{"compound": "isolated neutral C–Ru atom pair", "system": "lowest state found, impact parameter b = 0, vs. E_cm", "method": "scalar-relativistic MP2", "remark": "not checked against measurements", "closest-approach distance at 3 eV [Å]": 1.172, "closest-approach distance at 10 eV [Å]": 1.096, "closest-approach distance at 30 eV [Å]": 0.972, "closest-approach distance at 100 eV [Å]": 0.793, "closest-approach distance at 300 eV [Å]": 0.606, "closest-approach distance at 1000 eV [Å]": 0.4027}
{"compound": "an isolated pair of neutral O and Kr atoms", "system": "lowest electronic state found, head-on collision, by centre-of-mass energy", "method": "scalar-relativistic CCSD(T)", "remark": "not checked against measurements", "closest-approach distance at 1000 eV [Å]": 0.420, "closest-approach distance at 3000 eV [Å]": 0.2717}
{"compound": "an isolated pair of neutral Ar and Pb atoms", "system": "lowest electronic state found, head-on collision, by centre-of-mass energy", "method": "scalar-relativistic CCSD(T)", "remark": "not checked against measurements; lacks spin-orbit coupling, which matters here", "closest-approach distance at 1 eV [Å]": 2.396, "closest-approach distance at 3 eV [Å]": 2.118, "closest-approach distance at 10 eV [Å]": 1.791, "closest-approach distance at 30 eV [Å]": 1.488, "closest-approach distance at 100 eV [Å]": 1.158}
{"compound": "isolated neutral Co–Zn atom pair", "system": "lowest state found, impact parameter b = 0, vs. E_cm", "method": "scalar-relativistic MP2", "remark": "not checked against measurements; less sure, as one determinant describes the pair poorly", "closest-approach distance at 30 eV [Å]": 1.230}
{"compound": "isolated neutral Cl–Cr atom pair", "system": "lowest state found, impact parameter b = 0, vs. E_cm", "method": "scalar-relativistic Hartree-Fock", "remark": "not checked against measurements", "closest-approach distance at 1000 eV [Å]": 0.4721, "closest-approach distance at 3000 eV [Å]": 0.3116}
{"compound": "an isolated pair of neutral Cd atoms", "system": "lowest electronic state found, head-on collision, by centre-of-mass energy", "method": "scalar-relativistic Hartree-Fock", "remark": "not checked against measurements", "closest-approach distance at 1000 eV [Å]": 0.715, "closest-approach distance at 3000 eV [Å]": 0.516}
{"compound": "isolated neutral V–In atom pair", "system": "lowest state found, impact parameter b = 0, vs. E_cm", "method": "scalar-relativistic ωB97M-V", "remark": "not checked against measurements", "closest-approach distance at 1 eV [Å]": 2.099, "closest-approach distance at 3 eV [Å]": 1.933, "closest-approach distance at 10 eV [Å]": 1.680, "closest-approach distance at 30 eV [Å]": 1.404, "closest-approach distance at 100 eV [Å]": 1.102, "closest-approach distance at 300 eV [Å]": 0.837}
{"compound": "an isolated pair of neutral Cr and Pd atoms", "system": "lowest electronic state found, head-on collision, by centre-of-mass energy", "method": "scalar-relativistic PBE0", "remark": "not checked against measurements", "closest-approach distance at 1000 eV [Å]": 0.600, "closest-approach distance at 3000 eV [Å]": 0.4184}
{"compound": "isolated neutral K–Ag atom pair", "system": "lowest state found, impact parameter b = 0, vs. E_cm", "method": "scalar-relativistic r²SCAN", "remark": "not checked against measurements", "closest-approach distance at 1 eV [Å]": 2.024, "closest-approach distance at 3 eV [Å]": 1.860, "closest-approach distance at 10 eV [Å]": 1.604, "closest-approach distance at 30 eV [Å]": 1.343, "closest-approach distance at 100 eV [Å]": 1.051, "closest-approach distance at 300 eV [Å]": 0.813}
{"compound": "isolated neutral Ga–Kr atom pair", "system": "lowest state found, impact parameter b = 0, vs. E_cm", "method": "scalar-relativistic Hartree-Fock", "remark": "not checked against measurements", "closest-approach distance at 1000 eV [Å]": 0.603, "closest-approach distance at 3000 eV [Å]": 0.4191}
{"compound": "isolated neutral Co–Ba atom pair", "system": "lowest state found, impact parameter b = 0, vs. E_cm", "method": "scalar-relativistic LDA", "remark": "not checked against measurements", "closest-approach distance at 1 eV [Å]": 1.642, "closest-approach distance at 3 eV [Å]": 1.585, "closest-approach distance at 10 eV [Å]": 1.462, "closest-approach distance at 30 eV [Å]": 1.290, "closest-approach distance at 100 eV [Å]": 1.063, "closest-approach distance at 300 eV [Å]": 0.855}
{"compound": "isolated neutral O–Zn atom pair", "system": "lowest state found, impact parameter b = 0, vs. E_cm", "method": "scalar-relativistic Hartree-Fock", "remark": "not checked against measurements", "closest-approach distance at 1000 eV [Å]": 0.3899, "closest-approach distance at 3000 eV [Å]": 0.2463}
{"compound": "isolated neutral Ti–Sn atom pair", "system": "lowest state found, impact parameter b = 0, vs. E_cm", "method": "scalar-relativistic MP2", "remark": "not checked against measurements", "closest-approach distance at 1000 eV [Å]": 0.607, "closest-approach distance at 3000 eV [Å]": 0.4205}
{"compound": "isolated neutral Ni–Tl atom pair", "system": "lowest state found, impact parameter b = 0, vs. E_cm", "method": "scalar-relativistic CCSD(T)", "remark": "not checked against measurements; lacks spin-orbit coupling, which matters here; less sure, as one determinant describes the pair poorly", "closest-approach distance at 30 eV [Å]": 1.408}
{"compound": "isolated neutral Ne–Tl atom pair", "system": "lowest state found, impact parameter b = 0, vs. E_cm", "method": "scalar-relativistic r²SCAN", "remark": "not checked against measurements; lacks spin-orbit coupling, which matters here", "closest-approach distance at 1 eV [Å]": 2.125, "closest-approach distance at 3 eV [Å]": 1.850, "closest-approach distance at 10 eV [Å]": 1.552, "closest-approach distance at 30 eV [Å]": 1.291, "closest-approach distance at 100 eV [Å]": 1.012}
{"compound": "isolated neutral Na–Pd atom pair", "system": "lowest state found, impact parameter b = 0, vs. E_cm", "method": "scalar-relativistic r²SCAN", "remark": "not checked against measurements", "closest-approach distance at 1000 eV [Å]": 0.498, "closest-approach distance at 3000 eV [Å]": 0.3292}